First-principles data

Q: What does DFT-HSE06 give for a substitutional Ba impurity at the Rb site in RbTe [Pbam] (substituted fraction x = 1/16)?
A: The ΔE_sub is -0.55 eV.